First-principles data

alpha-aluminum(III) oxide (space group R3̄c), Si replacing Al complexed with Zr replacing Al, charge +1, spin 1/2, about C1 symmetry, nucleus: Zr with 6 O at 1.99 to 2.19 Å, part of the defect and with the most spin
functional: PBEsol on HSE06 geometries
remark: hardly checked against measurements for such a metal; this charge is never the stable one; much of the isotropic part may be the PAW potential's error; the isotropic part is numerically unsure by about 3 MHz; the orbital term is left out, and may be large; the isotropic part lacks core polarization
isotropic ⁹¹Zr hyperfine coupling a: 100 MHz

zircon (ZrSiO₄), Al replacing Si complexed with N replacing O, charge +3, spin 1/2, about C1 symmetry, nucleus: Zr with 8 O at 2.08 to 2.65 Å, 3.44 Å from the atom with the most spin
functional: r2SCAN on HSE06 geometries
remark: the isotropic part is numerically unsure by about 3 MHz; the isotropic part lacks core polarization; in a test radical the isotropic part was over 25% off the all-electron value
isotropic ⁹¹Zr hyperfine coupling a: -3.58 MHz

monoclinic zirconium(IV) oxide, La replacing Zr complexed with N replacing O, charge +1, spin 1/2, on the O site with 3 Zr at a mean 2.09 Å, about C1 symmetry, nucleus: Zr with 7 O at 2.04 to 2.31 Å, 3.15 Å from the atom with the most spin
functional: DD-PBE0 on HSE06 geometries
remark: the isotropic part is numerically unsure by about 3 MHz; the isotropic part lacks core polarization
isotropic ⁹¹Zr hyperfine coupling a: -15.7 MHz

hafnium zirconate (HfZrO₄) (space group Pc), N replacing O complexed with Ti replacing Hf, polar orthorhombic phase, Hf and Zr in alternate (001) planes, charge 0, spin 1/2, on the O site with 2 Hf and 1 Zr at a mean 2.11 Å, about C1 symmetry, nucleus: Zr with 6 O at 2.02 to 2.27 Å and 1 N at 2.29 Å, 2.29 Å from the atom with the most spin
functional: r2SCAN on HSE06 geometries
remark: hardly checked against measurements for such a metal; this charge is never the stable one; the isotropic part is numerically unsure by about 3 MHz; the isotropic part lacks core polarization; in a test radical the isotropic part was over 25% off the all-electron value
isotropic ⁹¹Zr hyperfine coupling a: 8.47 MHz